{"formula": "a Si vacancy near the interface of Si3N4 on Si(111)", "case": "7.0 Å into the Si from interface 1, at a site bonded to 4 Si", "xc": "r2SCAN", "remark": "one site in one model; a nearby site is lower; a lower state of another sort isn't counted; not converged with the cell's size; the same calculation in HSE06 missed its lab check", "effective correlation energy U (charge -1) [eV]": 0.36, "effective correlation energy U (charge -2) [eV]": 0.41}
{"formula": "near-interface Ga vacancy, SiO2 on the polar faces of GaN", "case": "depth 6.0 Å in GaN, interface 1 = Ga-polar (0001) GaN meeting SiO2, 4 N nearest neighbours", "xc": "TASK", "remark": "one site in one model; the defect moves or rebonds away from this site; the same calculation in HSE06 missed its lab check", "effective correlation energy U (charge +1) [eV]": -1.22, "effective correlation energy U (charge 0) [eV]": 1.56}